First-principles data

Crystal  Symmetry  Case  Theory  Remark  Result
BaSi2 (barium silicide)  No. 191  Ca-on-Ba substitution (Ca_{Ba}), 1 out of 12  DFT-HSE06  -  substitution energy E_sub 0.53 eV
Ti2Rh  No. 63  neutral Ti vacancy (V_{Ti}) (next to 6 Rh and 8 Ti), Ti-rich limit, 36-atom supercell  DFT-HSE06  doubtful: it includes the strain energy of another functional's geometry  defect formation enthalpy ΔHf 2.76 eV